First-principles data

Task: estimate the DFT-PBEsol result for Zr on the Hf site in AlB2-type hafnium diboride (P6/mmm, no. 191) (site fraction 1/8).
Answer: density of states N(E) averaged over approximately E_F ± 0.4 eV 0.098 states/eV per atom

Q: What does GAM give for Fe2Ni3Cu (P4/mmm, no. 123)?
A: The density of states N(E) averaged over approximately E_F ± 0.4 eV is 0.789 states/eV per atom, the degree of spin polarisation around E_F is -62.06 % and the largest single-site spin moment (m_max) is 2.817 μB.

Task: estimate the hybrid DFT (HSE06) result for the neutral Si self-interstitial in YAg2Si2 (I4/mmm, no. 139) (25-atom simulation cell).
Answer: density of states N(E) averaged over approximately E_F ± 0.4 eV 0.191 states/eV per atom

Task: estimate the DFT (LDA) result for Ta6Zn7 (R-3m, no. 166).
Answer: density of states N(E) averaged over approximately E_F ± 0.4 eV 0.577 states/eV per atom

Task: estimate the DFT (LDA) result for a neutral vacancy on the S sublattice (next to 1 Mo and 2 V) in a sheet of MoVS4 (36-atom simulation cell).
Answer: density of states N(E) averaged over approximately E_F ± 0.4 eV 0.416 states/eV per atom

Task: estimate the DFT (r2SCAN) result for HfFeIn5 (Pmmm, no. 47).
Answer: density of states N(E) averaged over approximately E_F ± 0.4 eV 0.469 states/eV per atom and largest single-site spin moment (m_max) 2.469 μB

Task: estimate the DFT (r2SCAN) result for a neutral vacancy on the Sr sublattice in SrCa3Pd4 (P4/mmm, no. 123) (32-atom simulation cell).
Answer: density of states N(E) averaged over approximately E_F ± 0.4 eV 0.388 states/eV per atom

Task: estimate the hybrid DFT (HSE06) result for a neutral Pt-on-Si antisite defect in CaPt4Si2 (P4_2/mnm, no. 136) (28-atom simulation cell).
Answer: density of states N(E) averaged over approximately E_F ± 0.4 eV 0.304 states/eV per atom

Task: estimate the v2-sregTM result for a neutral vacancy on the N sublattice (site 3 of 3) in Ga2Al2N3P (R3m, no. 160) (32-atom simulation cell).
Answer: density of states N(E) averaged over approximately E_F ± 0.4 eV 0.163 states/eV per atom

Task: estimate the DFT-PBEsol result for As on the Rh site in WRh3 (P6_3/mmc, no. 194) (site fraction 1/18).
Answer: density of states N(E) averaged over approximately E_F ± 0.4 eV 0.769 states/eV per atom

Task: estimate the DFT (LDA) result for Au on the Rh site in Y2IrRh (P4/mmm, no. 123) (site fraction 1/8).
Answer: density of states N(E) averaged over approximately E_F ± 0.4 eV 0.458 states/eV per atom

Task: estimate the rev-vdW-DF2 result for TcF2Cl2 (Cmmm, no. 65).
Answer: density of states N(E) averaged over approximately E_F ± 0.4 eV 0.961 states/eV per atom

Task: estimate the DFT-PBEsol result for a neutral vacancy on the O sublattice in La4In2O (I4/mmm, no. 139) (35-atom simulation cell).
Answer: density of states N(E) averaged over approximately E_F ± 0.4 eV 1.023 states/eV per atom

Q: What does DFT (r2SCAN) give for Na on the Ni site in L10 NiPt (site fraction 1/16)?
A: The density of states N(E) averaged over approximately E_F ± 0.4 eV is 1.001 states/eV per atom, the degree of spin polarisation around E_F is -54.85 %, the net magnetic moment of the simulation cell (spin only) is 18.84 μB and the largest single-site spin moment (m_max) is 1.006 μB.

Task: estimate the r2SCAN+SOC result for Al substituting for Zn in Mg3Cu2Zn2P4 (P-3m1) (1 in 8).
Answer: density of states N(E) averaged over approximately E_F ± 0.4 eV 0.124 states/eV per atom

Task: estimate the DFT (LDA) result for a neutral Si-on-Mo antisite (site 1 of 3) in MoSiC2 (P1) (24-atom cell).
Answer: density of states N(E) averaged over approximately E_F ± 0.4 eV 0.346 states/eV per atom

Task: estimate the r2SCAN-L result for Hf on the Y site (8-fold site) in Mn5Si3-type Y5Si3 (site fraction 1/20).
Answer: density of states N(E) averaged over approximately E_F ± 0.4 eV 0.637 states/eV per atom

Q: What does rev-vdW-DF2 give for Nb2AgF12 (P-1, no. 2)?
A: The density of states N(E) averaged over approximately E_F ± 0.4 eV is 0.206 states/eV per atom.

Task: estimate the DFT (r2SCAN) result for a neutral B vacancy (site 3 of 4) in GaB4P4Sb (Imm2) (50-atom cell).
Answer: density of states N(E) averaged over approximately E_F ± 0.4 eV 0.130 states/eV per atom

Task: estimate the DFT (r2SCAN) result for a neutral vacancy on the Y sublattice in Mg3Y3Pt2Cu (P31m, no. 157) (27-atom simulation cell).
Answer: density of states N(E) averaged over approximately E_F ± 0.4 eV 0.655 states/eV per atom

Q: What does hybrid DFT (HSE06) give for Zn on the Co site (5-fold site) in YCo2Ge2 (Cmme, no. 67) (site fraction 1/12)?
A: The density of states N(E) averaged over approximately E_F ± 0.4 eV is 0.394 states/eV per atom.

Q: What does DFT-PBEsol give for Cr on the vanadium site (6-fold site) in HfNbV2O8 (Cm, no. 8) (site fraction 1/6)?
A: The density of states N(E) averaged over approximately E_F ± 0.4 eV is 0.205 states/eV per atom, the degree of spin polarisation around E_F is 92.83 %, the net magnetic moment of the simulation cell (spin only) is 10 μB and the largest single-site spin moment (m_max) is 2.330 μB.

Task: estimate the optB88-vdW result for a neutral vacancy on the Yb sublattice in cubic Laves phase YbFe2 (Fd-3m, no. 227) (24-atom simulation cell) (remark: doubtful).
Answer: density of states N(E) averaged over approximately E_F ± 0.4 eV 1.307 states/eV per atom

Q: What does rMS-RPBEl give for As substituting for Si (site 3 of 4) in SnGe5Si2 (P3m1) (6.25% As)?
A: The density of states N(E) averaged over approximately E_F ± 0.4 eV is 0.135 states/eV per atom.